DFT results

crystal & symmetry & system & method & remark & result \\
\hline
bulk 2H-tungsten(IV) sulfide & - & Sn interstitial migration, q=+2 & HSE06 & r2SCAN's barrier changed by -0.31 eV from the smaller supercell to the larger, so it may not be converged in the cell's size & energy barrier for migration within the (0 0 1) plane 1.36 eV \\
Mn5Si3-type Y$_5$Si$_3$ & - & vacancy-mediated Y self-diffusion, path: the easiest & r²SCAN on a learned potential's paths & - & diffusion barrier 1.09 eV \\
anatase titanium(IV) oxide & - & diffusion of the Cl$_{O}$-V$_{O}$ complex, q=+3 & RPA+ on r²SCAN's orbitals & The r2SCAN search in 96 sites also met a path whose top is at only about 1.5 eV; this method missed its lab check & migration barrier in all three dimensions 1.72 eV \\
4H-carborundum & - & Ge interstitial migration, q=+2 & r2SCAN & - & energy barrier for migration within the (0 0 1) plane 2.06 eV; upper bound on the 3D migration barrier 2.49 eV \\
ilmenite magnesium titanium trioxide & - & vacancy-mediated O self-diffusion, ion charge: -2, path: the easiest & r²SCAN on a learned potential's paths & - & diffusion barrier 0.77 eV \\
YOF & R-3m & Mg migration by the vacancy mechanism, rhombohedral, on Y's site, paired with a vacancy of Y, charge -4 & r2SCAN & 1 of the search's elastic bands or relaxations gave no result, which could hide a lower path; The guest and the vacancy have formal charges of one sign, so they may repel, and be kept together only by the definition & energy barrier for migration within the (0 0 1) plane 2.89 eV; highest solute-jump saddle-point energy E$_{sp}$ 2.05 eV; upper bound on the 3D migration barrier 3.33 eV \\
zinc monoselenide & - & Cl interstitial migration, q=-1 & r2SCAN & this method missed its lab check & migration barrier in all three dimensions 0.90 eV \\
bulk 2H-moly disulfide & - & Zn interstitial migration, q=+2 & CCSD(T) embedded in RPA+ & The program warned of gap_may_close; this method missed its lab check & (0 0 1) in-plane migration barrier 0.52 eV \\
TaCu$_3$TeSe$_3$ & R3m & vacancy-mediated Cu self-diffusion, ion charge: 1, path: the easiest & r²SCAN on a learned potential's paths & - & diffusion barrier 1.07 eV \\
zinc telluride & - & Hf interstitial migration, q=+1, unpaired electrons: 3 & RPA+ on HSE06's orbitals & The search reached its limit of time before it had tried every likely hop, so a lower path is likelier than usual; If the spin changes on the way, to 1 unpaired electrons, the barrier in r2SCAN could be as low as 0.99 eV; this method missed its lab check & migration barrier in all three dimensions 1.70 eV \\
BN & F-43m & Ar migration by the interstitial mechanism, zinc-blende, charge 0 & HSE06 & - & energy barrier for three-dimensional migration 1.26 eV \\
BiSbS$_3$ & Pnma & vacancy-mediated Bi self-diffusion, ion charge: 3, path: the easiest & HSE06 on a learned potential's paths & - & diffusion barrier 1.38 eV \\